At the optB88-vdW level, Hf₅C₄N (010) (Immm, No. 71) (slab thickness = 4.6 Å) shows a mean density of states in a window of roughly ±0.2 eV centred on E_F of 0.256 states/eV per atom.
According to DFT-LDA, Y₆P₅As (010) (C2/m, No. 12) (slab thickness = 17.9 Å) has a mean density of states in a window of roughly ±0.2 eV centred on E_F of 0.183 states/eV per atom.
At the WC level, Cu₈Sb (I4/mmm, No. 139) shows a mean density of states in a window of roughly ±0.2 eV centred on E_F of 0.342 states/eV per atom.
According to r2SCAN meta-GGA, La₆RhCo₂ (11-20) (P-31m, No. 162) (slab thickness = 10.4 Å) has a mean density of states in a window of roughly ±0.2 eV centred on E_F of 0.857 states/eV per atom.
At the DFT (PBEsol) level, the (10-10) surface of Nb6CN2 (P-31m) (4.6 Å film) shows a mean density of states in a window of roughly ±0.2 eV centred on E_F of 0.725 states/eV per atom.
According to TM, beta-TiCu₃ has a mean density of states in a window of roughly ±0.2 eV centred on E_F of 0.647 states/eV per atom.
According to DFT (PBEsol), Sc₃P (010) (Pnma, No. 62) (slab thickness = 12.4 Å) has a mean density of states in a window of roughly ±0.2 eV centred on E_F of 1.196 states/eV per atom.
At the r2SCAN meta-GGA level, the (100) surface of Y2HfP3 (I4/mmm) (11.6 Å film) shows a mean density of states in a window of roughly ±0.2 eV centred on E_F of 0.310 states/eV per atom.